Simulation summary

With ωB97M-V/C-PCM//B3LYP-D4, we obtain for the aqueous reaction of OH⁻ and N(CH<sub>3</sub>)<sub>4</sub>⁺ with Si(OH)<sub>3</sub>-NH<sub>2</sub> (a model cluster for Si3N4) that breaks the Si–N bond (extra explicit H2O: 3, etchant: 1 mol/L, preassociated, mechanism: associative) (remark: this method missed its lab check) a Gibbs energy of the reactant complex relative to the separated reactants (25 °C) of -20.7 kJ/mol, a Gibbs energy of the first transition state relative to the separated reactants (Si-O forms, 25 °C) of 41.1 kJ/mol, a Gibbs energy of the first intermediate relative to the separated reactants (adduct, 25 °C) of 18.5 kJ/mol, a Gibbs energy of the second transition state relative to the separated reactants (H transfer, 25 °C) of 18.9 kJ/mol, a Gibbs energy of the second intermediate relative to the separated reactants (adduct, 25 °C) of 1.6 kJ/mol and a Gibbs energy of the third intermediate relative to the separated reactants (adduct, 25 °C) of -8.9 kJ/mol.
With ωB97M-V/C-PCM//B3LYP-D4, we obtain for the breaking of the In-N bond in [In(OH)<sub>3</sub>-NH<sub>2</sub>]⁻ (a model cluster for InN under alkaline conditions) by HCl in aqueous solution (3 additional explicit water molecules, 1 M preassociated etchant, incoming ligand binds to the metal first) (remark: this method missed its lab check; includes the metal's uptake of water; the metal may hold too few waters) a Gibbs energy of the reactant complex relative to the separated reactants (25 °C) of -136.1 kJ/mol, a Gibbs energy of the first transition state relative to the separated reactants (In-Cl forms, 25 °C) of -116.2 kJ/mol, a Gibbs energy of the intermediate relative to the separated reactants (with the bond whole and a new group other than water on the metal, 25 °C) of -152.8 kJ/mol, a Gibbs energy of the second transition state relative to the separated reactants (In-N breaks, 25 °C) of -114.8 kJ/mol and a Gibbs energy of the product complex relative to the separated reactants (25 °C) of -134.8 kJ/mol.
With ωB97M-V/C-PCM//B3LYP-D4, we obtain for the SiF<sub>3</sub>-OSi(OH)<sub>3</sub> + HF<sub>2</sub>⁻ + NH<sub>4</sub>⁺ reaction (aqueous, Si-O cleavage, SiO<sub>2</sub> cluster model) (extra explicit H2O: 3, etchant: 1 mol/L, preassociated, mechanism: associative) (remark: this method missed its lab check) a Gibbs energy of the reactant complex relative to the separated reactants (25 °C) of 11.7 kJ/mol, a Gibbs energy of the first transition state relative to the separated reactants (Si-F forms and H transfer, 25 °C) of 16.5 kJ/mol, a Gibbs energy of the first intermediate relative to the separated reactants (adduct, 25 °C) of -14.0 kJ/mol, a Gibbs energy of the second transition state relative to the separated reactants (Si-F forms and H transfer, 25 °C) of 10.2 kJ/mol, a Gibbs energy of the second intermediate relative to the separated reactants (adduct, 25 °C) of -18.8 kJ/mol and a Gibbs energy of the third intermediate relative to the separated reactants (adduct, 25 °C) of -33.4 kJ/mol.
With PBE0-D3(BJ)/SMD//B3LYP-D4, we obtain for Si–N bond cleavage by F⁻ in the silicon nitride cluster model Si(NHSiH<sub>3</sub>)(OH)<sub>2</sub>-NHSiH<sub>3</sub> in aqueous solution (associative pathway, 3 additional explicit waters, etchant concentration 1 mol/L) (remark: this method missed its lab check) a Gibbs energy of the reactant complex relative to the separated reactants (25 °C) of 16.6 kJ/mol, a Gibbs energy of the first transition state relative to the separated reactants (Si-F forms, 25 °C) of 53.7 kJ/mol, a Gibbs energy of the first intermediate relative to the separated reactants (adduct, 25 °C) of 36.3 kJ/mol, a Gibbs energy of the second intermediate relative to the separated reactants (adduct, 25 °C) of 59.7 kJ/mol, a Gibbs energy of the third transition state relative to the separated reactants (Si-N breaks and H transfer, 25 °C) of 64.1 kJ/mol and a Gibbs energy of the product complex relative to the separated reactants (25 °C) of 2.2 kJ/mol.
With ωB97M-V/SMD//B3LYP-D4, we obtain for the aqueous cleavage of the Y-O bond of Y(OH)2(H2O)-OY(OH)2(H2O) (a cluster model of Y2O3) by H3PO4 (3 further explicit waters, etchant at 1 mol/L, a path on which the metal first binds the new group) (remark: this method missed its lab check; includes the metal's uptake of water; the metal may hold too few waters; forms with a further bridge, which can be much lower, were left out) a Gibbs energy of the reactant complex relative to the separated reactants (25 °C) of -112.0 kJ/mol, a Gibbs energy of the first intermediate relative to the separated reactants (with the bond whole and a new group other than water on the metal, 25 °C) of -139.3 kJ/mol, a Gibbs energy of the second intermediate relative to the separated reactants (with the bond whole and a new group other than water on the metal, 25 °C) of -147.2 kJ/mol, a Gibbs energy of the third transition state relative to the separated reactants (Y-O forms, 25 °C) of -130.1 kJ/mol, a Gibbs energy of the third intermediate relative to the separated reactants (with the bond whole and a new group other than water on the metal, 25 °C) of -136.4 kJ/mol and a Gibbs energy of the fourth transition state relative to the separated reactants (H transfer, 25 °C) of -134.2 kJ/mol.
Calculations on the aqueous cleavage of the Ge-Ge bond of Ge(OH)3-GeH3 (a cluster model of germanium) by OH⁻ (3 further explicit waters, etchant at 1 mol/L, associative path) with PBE0-D3(BJ)/SMD//B3LYP-D4 (remark: this method missed its lab check) yield a Gibbs energy of the reactant complex relative to the separated reactants (25 °C) of 6.6 kJ/mol, a Gibbs energy of the first transition state relative to the separated reactants (Ge-O forms, 25 °C) of 36.8 kJ/mol, a Gibbs energy of the first intermediate relative to the separated reactants (adduct, 25 °C) of 16.7 kJ/mol, a Gibbs energy of the second transition state relative to the separated reactants (Ge-Ge breaks, 25 °C) of 65.9 kJ/mol, a Gibbs energy of the second intermediate relative to the separated reactants (with the bond broken and a new group on the center, 25 °C) of 58.3 kJ/mol and a Gibbs energy of the third transition state relative to the separated reactants (H transfer, 25 °C) of 74.0 kJ/mol.
Calculations on the aqueous cleavage of the Si-N bond of Si(NH2)(OH)2-NHSiH3 (a cluster model of silicon nitride) by water (helped by H3PO4) (3 further explicit waters, etchant at 1 mol/L, associative path) with r2SCAN-D4/SMD//B3LYP-D4 (remark: this method missed its lab check) yield a Gibbs energy of the reactant complex relative to the separated reactants (25 °C) of -23.1 kJ/mol, a Gibbs energy of the first transition state relative to the separated reactants (Si-O forms, 25 °C) of 9.4 kJ/mol, a Gibbs energy of the first intermediate relative to the separated reactants (adduct, 25 °C) of -15.2 kJ/mol, a Gibbs energy of the second transition state relative to the separated reactants (H transfer, 25 °C) of -5.2 kJ/mol, a Gibbs energy of the second intermediate relative to the separated reactants (adduct, 25 °C) of -6.8 kJ/mol and a Gibbs energy of the third transition state relative to the separated reactants (H transfer, 25 °C) of -7.6 kJ/mol.
Calculations on Sn-O scission by HF(aq) in Sn(OH)<sub>3</sub>-OSn(OH)<sub>2</sub>CH<sub>3</sub> (Sn-oxo resist cluster model) (3 added explicit waters, c(etchant) = 1 mol/L, via initial addition of the new group to the metal) with LC-ωPBE-D3(BJ)/SMD//B3LYP-D4 (remark: this method missed its lab check; includes the metal's uptake of water; the metal may hold too few waters; forms with a further bridge, which can be much lower, were left out) yield a Gibbs energy of the reactant complex relative to the separated reactants (25 °C) of -14.7 kJ/mol, a Gibbs energy of the first transition state relative to the separated reactants (Sn-F forms, 25 °C) of -1.5 kJ/mol, a Gibbs energy of the first intermediate relative to the separated reactants (with the bond whole and a new group other than water on the metal, 25 °C) of -60.9 kJ/mol, a Gibbs energy of the second transition state relative to the separated reactants (H transfer, 25 °C) of -32.5 kJ/mol, a Gibbs energy of the second intermediate relative to the separated reactants (with the bond whole and a new group other than water on the metal, 25 °C) of -69.2 kJ/mol and a Gibbs energy of the product complex relative to the separated reactants (25 °C) of -38.0 kJ/mol.
Calculations on the cleavage of the Ge–H bond in the GeH<sub>2</sub>(SiH<sub>3</sub>)–H cluster model of SiGe by HF<sub>2</sub>⁻ in aqueous solution (3 extra explicit H2O, [etchant] = 1 M, direct route, no adduct) with LC-ωPBE-D3(BJ)/SMD//B3LYP-D4 (remark: this method missed its lab check) yield a Gibbs energy of the reactant complex relative to the separated reactants (25 °C) of 28.7 kJ/mol, a Gibbs energy of the transition state relative to the separated reactants (Ge-F forms, Ge-H breaks and H transfer, 25 °C) of 136.1 kJ/mol and a Gibbs energy of the product complex relative to the separated reactants (25 °C) of 27.3 kJ/mol.
With r2SCAN-D4/SMD//B3LYP-D4, we obtain for the aqueous cleavage of the Si-H bond of Si(SiH3)(NH2)(OH)-H (a cluster model of silicon with nitrogen) by F⁻ (3 further explicit waters, etchant at 1 mol/L, associative path) (remark: this method missed its lab check) a Gibbs energy of the reactant complex relative to the separated reactants (25 °C) of 18.0 kJ/mol, a Gibbs energy of the first transition state relative to the separated reactants (Si-F forms, 25 °C) of 67.6 kJ/mol, a Gibbs energy of the first intermediate relative to the separated reactants (adduct, 25 °C) of 30.0 kJ/mol, a Gibbs energy of the second transition state relative to the separated reactants (H transfer, 25 °C) of 50.0 kJ/mol, a Gibbs energy of the second intermediate relative to the separated reactants (adduct, 25 °C) of 19.5 kJ/mol and a Gibbs energy of the third transition state relative to the separated reactants (Si-O forms, 25 °C) of 56.4 kJ/mol.
With LC-ωPBE-D3(BJ)/SMD//B3LYP-D4, we obtain for the oxidation of the Ge–H bond in GeF<sub>3</sub>-H by H<sub>2</sub>O<sub>2</sub> in aqueous solution (stepwise oxidation mechanism, 3 additional explicit waters, etchant concentration 1 mol/L) (remark: this method missed its lab check) a Gibbs energy of the reactant complex relative to the separated reactants (25 °C) of 38.5 kJ/mol, a Gibbs energy of the first transition state relative to the separated reactants (2 Ge-O bonds form, 25 °C) of 54.4 kJ/mol, a Gibbs energy of the first intermediate relative to the separated reactants (adduct, 25 °C) of 15.6 kJ/mol, a Gibbs energy of the second intermediate relative to the separated reactants (adduct, 25 °C) of 41.8 kJ/mol, a Gibbs energy of the third transition state relative to the separated reactants (H-O forms, Ge-H breaks and O-O breaks, 25 °C) of 135.6 kJ/mol and a Gibbs energy of the product complex relative to the separated reactants (25 °C) of -376.9 kJ/mol.
With PBE0-D3(BJ)/SMD//B3LYP-D4, we obtain for the aqueous cleavage of the Si-O bond of Si(OH)3-OSi(OH)3 (a cluster model of SiO2) by water (helped by NH4⁺) (associative pathway, 3 additional explicit waters, etchant concentration 1 mol/L) (remark: this method missed its lab check) a Gibbs energy of the reactant complex relative to the separated reactants (25 °C) of -1.0 kJ/mol, a Gibbs energy of the first intermediate relative to the separated reactants (adduct, 25 °C) of 58.8 kJ/mol, a Gibbs energy of the second intermediate relative to the separated reactants (adduct, 25 °C) of 74.0 kJ/mol, a Gibbs energy of the third transition state relative to the separated reactants (H transfer, 25 °C) of 78.4 kJ/mol, a Gibbs energy of the third intermediate relative to the separated reactants (adduct, 25 °C) of 75.6 kJ/mol and a Gibbs energy of the fourth transition state relative to the separated reactants (Si-O breaks, 25 °C) of 76.6 kJ/mol.
Calculations on the attack by the O atom of aqueous NH<sub>2</sub>OH on SiO<sub>2</sub> (modeled by the Si(OSiH<sub>3</sub>)F<sub>2</sub>-OSiH<sub>3</sub> cluster) with rupture of the Si–O bond (associative pathway, 3 additional explicit waters, etchant concentration 1 mol/L) with r2SCAN-D4/SMD//B3LYP-D4 (remark: this method missed its lab check) yield a Gibbs energy of the reactant complex relative to the separated reactants (25 °C) of 23.4 kJ/mol, a Gibbs energy of the first transition state relative to the separated reactants (Si-O forms, 25 °C) of 32.6 kJ/mol, a Gibbs energy of the first intermediate relative to the separated reactants (adduct, 25 °C) of -2.3 kJ/mol, a Gibbs energy of the second transition state relative to the separated reactants (Si-O forms, 25 °C) of 22.4 kJ/mol, a Gibbs energy of the second intermediate relative to the separated reactants (adduct, 25 °C) of 13.4 kJ/mol and a Gibbs energy of the third transition state relative to the separated reactants (3 H transfers, 25 °C) of 33.4 kJ/mol.
Calculations on the aqueous cleavage of the Si-C bond of Si(NH2)3-CH2SiH3 (a cluster model of SiCN) by F⁻ (3 further explicit waters, etchant at 1 mol/L, associative path) with DLPNO-CCSD(T)/CBS//B3LYP-D4 plus ωB97M-V/SMD solvation (remark: this method missed its lab check) yield a Gibbs energy of the reactant complex relative to the separated reactants (25 °C) of 29.7 kJ/mol, a Gibbs energy of the first transition state relative to the separated reactants (Si-F forms, 25 °C) of 78.5 kJ/mol, a Gibbs energy of the intermediate relative to the separated reactants (adduct, 25 °C) of 62.6 kJ/mol, a Gibbs energy of the second transition state relative to the separated reactants (Si-C breaks and H transfer, 25 °C) of 148.9 kJ/mol and a Gibbs energy of the product complex relative to the separated reactants (25 °C) of -41.6 kJ/mol.
Calculations on the aqueous cleavage of the Si-O bond of Si(OSiH3)3-OSiH3 (a cluster model of SiO2) by HF with H3O⁺ (3 further explicit waters, etchant at 1 mol/L, its parts already together, associative path) with LC-ωPBE-D3(BJ)/SMD//B3LYP-D4 (remark: this method missed its lab check) yield a Gibbs energy of the reactant complex relative to the separated reactants (25 °C) of 38.5 kJ/mol, a Gibbs energy of the first transition state relative to the separated reactants (Si-F forms and 2 H transfers, 25 °C) of 78.0 kJ/mol, a Gibbs energy of the first intermediate relative to the separated reactants (adduct, 25 °C) of 74.6 kJ/mol, a Gibbs energy of the second intermediate relative to the separated reactants (adduct, 25 °C) of 62.2 kJ/mol and a Gibbs energy of the product complex relative to the separated reactants (25 °C) of 30.8 kJ/mol.
With ωB97M-V/C-PCM//B3LYP-D4, we obtain for the cleavage of the Si–Si bond in the Si cluster model SiH<sub>2</sub>(OH)-SiH(SiH<sub>3</sub>)<sub>2</sub> by aqueous F⁻ (associative pathway, 3 additional explicit waters, etchant concentration 1 mol/L) (remark: this method missed its lab check) a Gibbs energy of the reactant complex relative to the separated reactants (25 °C) of 21.9 kJ/mol, a Gibbs energy of the first transition state relative to the separated reactants (Si-F forms, 25 °C) of 35.8 kJ/mol, a Gibbs energy of the first intermediate relative to the separated reactants (adduct, 25 °C) of 22.4 kJ/mol, a Gibbs energy of the second intermediate relative to the separated reactants (with the bond broken and a new group on the center, 25 °C) of 10.4 kJ/mol, a Gibbs energy of the third transition state relative to the separated reactants (H transfer, 25 °C) of 24.3 kJ/mol and a Gibbs energy of the product complex relative to the separated reactants (25 °C) of -59.8 kJ/mol.
Calculations on the aqueous cleavage of the Ga-O bond of Ga(OH)2(H2O)-OIn(OH)2(H2O) (a cluster model of an oxide of In, Ga, Zn or Sn, such as IGZO or ITO) by H3PO4 (3 further explicit waters, etchant at 1 mol/L, a path on which the metal first binds the new group) with LC-ωPBE-D3(BJ)/SMD//B3LYP-D4 (remark: this method missed its lab check; includes the metal's uptake of water; the metal may hold too few waters; forms with a further bridge, which can be much lower, were left out) yield a Gibbs energy of the reactant complex relative to the separated reactants (25 °C) of -60.5 kJ/mol, a Gibbs energy of the first transition state relative to the separated reactants (Ga-O forms and H transfer, 25 °C) of -42.9 kJ/mol, a Gibbs energy of the intermediate relative to the separated reactants (with the bond whole and a new group other than water on the metal, 25 °C) of -80.8 kJ/mol, a Gibbs energy of the second transition state relative to the separated reactants (Ga-O breaks, 25 °C) of -30.7 kJ/mol and a Gibbs energy of the product complex relative to the separated reactants (25 °C) of -65.4 kJ/mol.
Calculations on HF<sub>2</sub>⁻-mediated Ge–Ge scission of GeH(SiH<sub>3</sub>)<sub>2</sub>-GeH<sub>3</sub> (a cluster representing SiGe) in aqueous medium (3 extra explicit H2O, [etchant] = 1 M, direct route, no adduct) with PBE0-D3(BJ)/SMD//B3LYP-D4 (remark: this method missed its lab check) yield a Gibbs energy of the reactant complex relative to the separated reactants (25 °C) of 29.6 kJ/mol, a Gibbs energy of the first transition state relative to the separated reactants (Ge-F forms and Ge-Ge breaks, 25 °C) of 173.0 kJ/mol, a Gibbs energy of the intermediate relative to the separated reactants (with the bond broken and a new group on the center, 25 °C) of 154.0 kJ/mol and a Gibbs energy of the product complex relative to the separated reactants (25 °C) of 66.8 kJ/mol.
With r2SCAN-D4/SMD//B3LYP-D4, we obtain for the Si(OH)<sub>2</sub>F-OSi(OH)<sub>3</sub> + HF<sub>2</sub>⁻ + NH<sub>4</sub>⁺ reaction (aqueous, Si-O cleavage, SiO<sub>2</sub> cluster model) (extra explicit H2O: 3, etchant: 1 mol/L, preassociated, mechanism: associative) (remark: this method missed its lab check) a Gibbs energy of the reactant complex relative to the separated reactants (25 °C) of -6.3 kJ/mol, a Gibbs energy of the first transition state relative to the separated reactants (Si-F forms, 25 °C) of 13.3 kJ/mol, a Gibbs energy of the first intermediate relative to the separated reactants (adduct, 25 °C) of -2.3 kJ/mol, a Gibbs energy of the second intermediate relative to the separated reactants (adduct, 25 °C) of 29.0 kJ/mol, a Gibbs energy of the third transition state relative to the separated reactants (Si-O breaks, 25 °C) of 34.5 kJ/mol and a Gibbs energy of the product complex relative to the separated reactants (25 °C) of -16.2 kJ/mol.
With ωB97M-V/SMD//B3LYP-D4, we obtain for the aqueous cleavage of the Si-C bond of Si(CH2SiH3)(OH)2-CH2SiH3 (a cluster model of SiC or SiCO) by HF (3 further explicit waters, etchant at 1 mol/L, dissociative path) (remark: this method missed its lab check) a Gibbs energy of the reactant complex relative to the separated reactants (25 °C) of 22.6 kJ/mol, a Gibbs energy of the first transition state relative to the separated reactants (Si-C breaks and H transfer, 25 °C) of 147.9 kJ/mol, a Gibbs energy of the first intermediate relative to the separated reactants (with the bond broken and nothing in its place, 25 °C) of 112.9 kJ/mol, a Gibbs energy of the second transition state relative to the separated reactants (2 H transfers, 25 °C) of 132.0 kJ/mol, a Gibbs energy of the second intermediate relative to the separated reactants (with the bond broken and nothing in its place, 25 °C) of 127.1 kJ/mol and a Gibbs energy of the product complex relative to the separated reactants (25 °C) of -87.2 kJ/mol.
With r2SCAN-D4/SMD//B3LYP-D4, we obtain for the aqueous cleavage of the Si-O bond of Si(OH)3-OAs(OH)2 (a cluster model of arsenic-doped oxide) by HF with H3O⁺ (extra explicit H2O: 3, etchant: 1 mol/L, preassociated, mechanism: associative) (remark: this method missed its lab check) a Gibbs energy of the reactant complex relative to the separated reactants (25 °C) of 10.2 kJ/mol, a Gibbs energy of the first transition state relative to the separated reactants (Si-F forms and H transfer, 25 °C) of 47.1 kJ/mol, a Gibbs energy of the first intermediate relative to the separated reactants (adduct, 25 °C) of 14.7 kJ/mol, a Gibbs energy of the second transition state relative to the separated reactants (2 H transfers, 25 °C) of 32.4 kJ/mol, a Gibbs energy of the second intermediate relative to the separated reactants (adduct, 25 °C) of 32.0 kJ/mol and a Gibbs energy of the third intermediate relative to the separated reactants (adduct, 25 °C) of 20.6 kJ/mol.
Calculations on H₃PO₄-promoted Si–N hydrolysis of the silicon nitride model cluster Si(OH)₃-NHSi(OH)₃ in water (3 further explicit waters, etchant at 1 mol/L, associative path) with ωB97M-V/C-PCM//B3LYP-D4 (remark: this method missed its lab check) yield a Gibbs energy of the reactant complex relative to the separated reactants (25 °C) of 27.0 kJ/mol, a Gibbs energy of the first transition state relative to the separated reactants (Si-O forms, 25 °C) of 54.0 kJ/mol, a Gibbs energy of the intermediate relative to the separated reactants (adduct, 25 °C) of 30.1 kJ/mol and a Gibbs energy of the product complex relative to the separated reactants (25 °C) of -41.0 kJ/mol.
Calculations on SiF<sub>3</sub>–GeH<sub>3</sub> + H2O (aqueous Si–Ge cleavage, SiGe cluster model) (3 additional explicit water molecules, pure water, associative mechanism) with ωB97M-V/SMD//B3LYP-D4 (remark: this method missed its lab check) yield a Gibbs energy of the reactant complex relative to the separated reactants (25 °C) of 21.3 kJ/mol, a Gibbs energy of the first transition state relative to the separated reactants (Si-O forms and H transfer, 25 °C) of 52.7 kJ/mol, a Gibbs energy of the intermediate relative to the separated reactants (adduct, 25 °C) of 16.1 kJ/mol, a Gibbs energy of the second transition state relative to the separated reactants (Si-Ge breaks and 2 H transfers, 25 °C) of 76.2 kJ/mol and a Gibbs energy of the product complex relative to the separated reactants (25 °C) of -73.5 kJ/mol.
With ωB97M-V/SMD//B3LYP-D4, we obtain for the aqueous cleavage of the W-O bond of WO2(OH)-OWO2OH (a cluster model of WO3) by HO2⁻ (keeping its O-O bond) (3 further explicit waters, etchant at 1 mol/L, a path on which the metal first binds the new group) (remark: this method missed its lab check; includes the metal's uptake of water; the metal may hold too few waters; forms with a further bridge, which can be much lower, were left out) a Gibbs energy of the reactant complex relative to the separated reactants (25 °C) of -82.9 kJ/mol, a Gibbs energy of the first intermediate relative to the separated reactants (with the bond whole and a new group other than water on the metal, 25 °C) of -84.0 kJ/mol, a Gibbs energy of the second intermediate relative to the separated reactants (with the bond whole and a new group other than water on the metal, 25 °C) of -78.0 kJ/mol and a Gibbs energy of the product complex relative to the separated reactants (25 °C) of -57.2 kJ/mol.
With ωB97M-V/C-PCM//B3LYP-D4, we obtain for the aqueous cleavage of the Zn-O bond of Zn(OH)(H2O)2-OGa(OH)2(H2O) (a cluster model of an oxide of In, Ga, Zn or Sn, such as IGZO or ITO) by H3PO4 (3 further explicit waters, etchant at 1 mol/L, a path on which the metal first binds the new group) (remark: this method missed its lab check; includes the metal's uptake of water; the metal may hold too few waters; forms with a further bridge, which can be much lower, were left out) a Gibbs energy of the reactant complex relative to the separated reactants (25 °C) of -44.9 kJ/mol, a Gibbs energy of the first transition state relative to the separated reactants (Zn-O forms, 25 °C) of -41.0 kJ/mol, a Gibbs energy of the intermediate relative to the separated reactants (with the bond whole and a new group other than water on the metal, 25 °C) of -68.1 kJ/mol, a Gibbs energy of the second transition state relative to the separated reactants (Zn-O breaks, 25 °C) of -52.1 kJ/mol and a Gibbs energy of the product complex relative to the separated reactants (25 °C) of -47.4 kJ/mol.
Calculations on Al–N bond cleavage in Al(OH)<sub>2</sub>(H<sub>2</sub>O)-NHAl(OH)<sub>2</sub>(H<sub>2</sub>O) (a cluster model of AlN) by HF together with H<sub>3</sub>O⁺ in aqueous solution (3 additional explicit water molecules, 1 M preassociated etchant, incoming ligand binds to the metal first) with LC-ωPBE-D3(BJ)/SMD//B3LYP-D4 (remark: this method missed its lab check; includes the metal's uptake of water; the metal may hold too few waters; forms with a further bridge, which can be much lower, were left out) yield a Gibbs energy of the reactant complex relative to the separated reactants (25 °C) of -71.7 kJ/mol, a Gibbs energy of the first transition state relative to the separated reactants (Al-F forms and H transfer, 25 °C) of -13.1 kJ/mol, a Gibbs energy of the intermediate relative to the separated reactants (with the bond whole and a new group other than water on the metal, 25 °C) of -98.9 kJ/mol, a Gibbs energy of the second transition state relative to the separated reactants (Al-N breaks and H transfer, 25 °C) of -18.0 kJ/mol and a Gibbs energy of the product complex relative to the separated reactants (25 °C) of -119.9 kJ/mol.
Calculations on the aqueous cleavage of the Si-Si bond of Si(SiH3)F2-SiH3 (a cluster model of silicon) by F⁻ with NH4⁺ (3 further explicit waters, etchant at 1 mol/L, its parts already together, associative path) with ωB97M-V/C-PCM//B3LYP-D4 (remark: this method missed its lab check) yield a Gibbs energy of the reactant complex relative to the separated reactants (25 °C) of 24.0 kJ/mol, a Gibbs energy of the first intermediate relative to the separated reactants (adduct, 25 °C) of -11.4 kJ/mol, a Gibbs energy of the second transition state relative to the separated reactants (Si-O forms and Si-Si breaks, 25 °C) of 48.7 kJ/mol, a Gibbs energy of the second intermediate relative to the separated reactants (with the bond broken and a new group on the center, 25 °C) of 44.1 kJ/mol and a Gibbs energy of the product complex relative to the separated reactants (25 °C) of -133.4 kJ/mol.
With DLPNO-CCSD(T)/CBS//B3LYP-D4 plus ωB97M-V/SMD solvation, we obtain for the wet-etch reaction in which aqueous HF<sub>2</sub>⁻ cleaves the Si-O bond of Si(OH)<sub>3</sub>-OPO(OH)<sub>2</sub> (a molecular model of phosphosilicate glass) (associative pathway, 3 additional explicit waters, etchant concentration 1 mol/L) (remark: this method missed its lab check) a Gibbs energy of the reactant complex relative to the separated reactants (25 °C) of -13.7 kJ/mol, a Gibbs energy of the first transition state relative to the separated reactants (Si-F forms and 2 H transfers, 25 °C) of 12.3 kJ/mol, a Gibbs energy of the intermediate relative to the separated reactants (adduct, 25 °C) of -34.6 kJ/mol, a Gibbs energy of the second transition state relative to the separated reactants (Si-O breaks, 25 °C) of -3.4 kJ/mol and a Gibbs energy of the product complex relative to the separated reactants (25 °C) of -28.8 kJ/mol.
With r2SCAN-D4/SMD//B3LYP-D4, we obtain for the wet chemical oxidation of the Si-Si bond of SiF<sub>3</sub>-Si(SiH<sub>3</sub>)<sub>3</sub> (Si cluster model) with aqueous H<sub>2</sub>O<sub>2</sub> (stepwise oxidation mechanism, 3 additional explicit waters, etchant concentration 1 mol/L) (remark: this method missed its lab check) a Gibbs energy of the reactant complex relative to the separated reactants (25 °C) of 27.8 kJ/mol, a Gibbs energy of the first transition state relative to the separated reactants (Si-O forms and H transfer, 25 °C) of 19.3 kJ/mol, a Gibbs energy of the intermediate relative to the separated reactants (adduct, 25 °C) of 15.0 kJ/mol, a Gibbs energy of the second transition state relative to the separated reactants (Si-O forms, Si-Si breaks, O-O breaks and H transfer, 25 °C) of 7.1 kJ/mol and a Gibbs energy of the product complex relative to the separated reactants (25 °C) of -491.7 kJ/mol.
Calculations on the breaking of the Ga-O bond by aqueous F⁻ in gallium silicate modeled as the cluster Ga(OH)<sub>2</sub>(H<sub>2</sub>O)-OSi(OH)<sub>3</sub> (3 added explicit waters, c(etchant) = 1 mol/L, via initial addition of the new group to the metal) with ωB97M-V/SMD//B3LYP-D4 (remark: this method missed its lab check; includes the metal's uptake of water; the metal may hold too few waters; forms with a further bridge, which can be much lower, were left out) yield a Gibbs energy of the reactant complex relative to the separated reactants (25 °C) of -9.7 kJ/mol, a Gibbs energy of the first transition state relative to the separated reactants (Ga-F forms, 25 °C) of 12.3 kJ/mol, a Gibbs energy of the first intermediate relative to the separated reactants (with the bond whole and a new group other than water on the metal, 25 °C) of -30.7 kJ/mol, a Gibbs energy of the second transition state relative to the separated reactants (2 H transfers, 25 °C) of 24.6 kJ/mol, a Gibbs energy of the second intermediate relative to the separated reactants (with the bond whole and a new group other than water on the metal, 25 °C) of -3.8 kJ/mol and a Gibbs energy of the third transition state relative to the separated reactants (Ga-O breaks, 25 °C) of -3.3 kJ/mol.
With ωB97M-V/SMD//B3LYP-D4, we obtain for the aqueous cleavage of the Si-O bond of Si(OH)3-OAl(OH)3⁻ (a cluster model of a silicate of Al) by HF2⁻ (associative pathway, 3 additional explicit waters, etchant concentration 1 mol/L) (remark: this method missed its lab check; continuum solvation is poor at so high a charge; includes the metal's uptake of water; the metal may hold too few waters; forms with a further bridge, which can be much lower, were left out) a Gibbs energy of the reactant complex relative to the separated reactants (25 °C) of 1.6 kJ/mol, a Gibbs energy of the first transition state relative to the separated reactants (Si-F forms, 25 °C) of 53.7 kJ/mol, a Gibbs energy of the first intermediate relative to the separated reactants (adduct, 25 °C) of 51.9 kJ/mol, a Gibbs energy of the second transition state relative to the separated reactants (2 H transfers, 25 °C) of 59.4 kJ/mol, a Gibbs energy of the second intermediate relative to the separated reactants (adduct, 25 °C) of 35.0 kJ/mol and a Gibbs energy of the third transition state relative to the separated reactants (Si-O breaks, 25 °C) of 39.2 kJ/mol.
Calculations on the aqueous cleavage of the Si-Si bond of Si(OH)3-SiH3 (a cluster model of silicon) by water (helped by HF) (3 further explicit waters, etchant at 1 mol/L, associative path) with ωB97M-V/SMD//B3LYP-D4 (remark: this method missed its lab check) yield a Gibbs energy of the reactant complex relative to the separated reactants (25 °C) of 21.6 kJ/mol, a Gibbs energy of the intermediate relative to the separated reactants (adduct, 25 °C) of 66.0 kJ/mol, a Gibbs energy of the second transition state relative to the separated reactants (Si-Si breaks and 5 H transfers, 25 °C) of 105.4 kJ/mol and a Gibbs energy of the product complex relative to the separated reactants (25 °C) of -93.6 kJ/mol.